First-principles data

Within PBEsol, the (110) surface of MgSc2Mn (P4/mmm) (6.7 Å film) is found to have a theoretical electronic band gap of 0.00 eV.

Within r²SCAN, a thallous triiodide(001) slab (Pnma) (thickness t = 19.1 Å) is found to have an ionization potential of 6.44 eV.

Y3Rh4In7 (P-1) was studied in PBEsol, where its average DOS within approximately ±0.4 eV of the Fermi level equals 0.560 states/eV per atom.

The K_Cs defect (site 1 of 3) in ordered Cs1.5Rb0.5AgBi (Pm) (5.56% K substitution) was studied in mBEEF, where its theoretical widest band gap in the vicinity of the Fermi level equals 1.123 eV and its theoretical electronic gap between occupied and empty levels equals 1.123 eV.

Within r2SCAN+SOC, the neutral As_Se defect (site 1 of 2) in Y6GaAs2Se3 (C2/m) (supercell size: 36 atoms) is found to have an average DOS within approximately ±0.4 eV of the Fermi level of 0.263 states/eV per atom.

The Al_Ti defect in titanium disilicide (P3212) (1 out of 9) was studied in PBEsol (remark: doubtful: the average over energy may be far from the value at the Fermi level itself, and can even change the other way), where its average DOS within approximately ±0.4 eV of the Fermi level equals 0.402 states/eV per atom.

Within optB88-vdW, the (101) surface of MoPt3Cu2 (P4/mmm) (8.0 Å film) is found to have an E_vac − EF of 5.24 eV.

Tl4ZrTe4 (C2/m) was studied in LDA, where its theoretical direct band gap equals 0.362 eV.

Within r²SCAN, the neutral V_Al defect (next to 4 P) in ordered Ga0.5Al0.5P0.75As0.25 (P3m1) (supercell size: 32 atoms) (remark: doubtful: the moment doesn't fit the electron count, so bands are partly filled on this k-mesh) is found to have a net μ_spin per cell of 1.222 Bohr magnetons and a largest local magnetic moment (spin contribution) of 0.397 Bohr magnetons.

Within PBEsol, Ta2WMo6 (C2/m) is found to have a ΔEf of -0.10 eV atom⁻¹.

A sheet of ordered W0.5Mo0.5S0.5Se1.5 (P21/m) (4 layers thick) was studied in TM, where its ionization potential equals 4.88 eV.

The Al_Pt defect in LuPtAs (P63/mmc) (1 out of 12) was studied in r²SCAN, where its substitutional energy equals 1.12 eV.

Within optB86b-vdW, L12 VCo3 is found to have an average DOS within approximately ±0.4 eV of the Fermi level of 1.013 states/eV per atom.

Within HSE06, HfTaIr6 (Fm-3m) (remark: doubtful: it includes the strain energy of another functional's geometry) is found to have a ΔEf of -0.94 eV atom⁻¹.

The As_S defect in LaSAt (R-3m) (1 out of 8) was studied in r2SCAN+D3(BJ), where its substitutional energy equals 3.41 eV.

Within PBEsol, Ca4RhAg3 (R-3m) is found to have a C33 of 86.68 GPa, a C44 of 20.48 GPa, a Voigt-Reuss-Hill Poisson ratio ν_VRH of 0.302, a polycrystalline longitudinal elastic wave velocity vl of 3.841 km s⁻¹, a transverse sound velocity vt of the polycrystalline aggregate of 2.045 km s⁻¹ and an elastic Debye temperature θD of 240.1 K.

Pd substituting for Cu (12-fold site) in Cu7Al6 (R-3m) (1 in 28) was studied in PBEsol (remark: doubtful), where its substitutional energy equals -1.02 eV.

Within HSE06, a Hg3SSe2(100) slab (Cmc21) (thickness t = 6.4 Å) is found to have an electron affinity (EA) of 4.24 eV.

Rb2Cd2OSe2 (C2/m) was studied in evGW@r2SCAN, where its theoretical widest band gap in the vicinity of the Fermi level equals 2.667 eV and its theoretical electronic gap between occupied and empty levels equals 2.667 eV.

a Sr3SeTe2(100) slab (Immm) (thickness t = 9.1 Å) was studied in r²SCAN, where its electron affinity (EA) equals 2.17 eV.

Within HSE06, a HfTi2Sb(110) slab (Cmcm) (thickness t = 7.6 Å) is found to have an average DOS within approximately ±0.2 eV of the Fermi level of 0.730 states/eV per atom.

Zr3Ti3GeSi2 (P-62m) was studied in PBEsol, where its compression modulus equals 145 GPa.

a Cu2GeS2Te(100) slab (Imm2) (thickness t = 7.8 Å) was studied in r2SCAN+rVV10, where its ionization potential equals 5.12 eV.

9R-barium metagermanate (R-3m) was studied in SevenNet-0 (machine-learned potential), where its ΔEf equals -2.22 eV atom⁻¹.